First-principles data

BEEF-vdW run on Mg6CdZnO8 (No. 12), neutral vacant O site (Va_O) (site 2 of 4), simulation box of 32 atoms finished: computed widest band gap in the vicinity of the Fermi level = 2.023 eV, computed energy separation between the highest filled and lowest empty states = 2.023 eV